{"formula": "α-cristobalite SiO2(101) with 4.9 single silanols per nm²", "case": "etch step (*O)3Si(CH3) + HCl(g) → (*O)3SiCl + CH4(g) (HCl replacing CH3), 1.63 nm² cell", "xc": "HSE06-D3(BJ)//r2SCAN+rVV10", "remark": "not checked against measurements", "adsorption energy of the pre-reaction complex (negative if exothermic) [eV]": -0.47}
{"formula": "Si(100)-(2×1), with one H on each dimer atom", "case": "reaction Si-H* + BMe3 → Si-BMe2* + CH4 (ligand exchange on a hydrogen-ended surface), 1.18 nm² cell", "xc": "rev-vdW-DF2//r2SCAN+rVV10", "remark": "not checked against measurements", "energy of adsorption of the unreacted species (exothermic taken as negative) [eV]": -0.31, "reaction energy from separated reactants to separated products [eV]": -0.25, "energy change on going from infinitely separated reactants to surface-bound products, before any desorb [eV]": -0.38, "energy cost of releasing the product molecule from the surface into the gas phase [eV]": 0.13}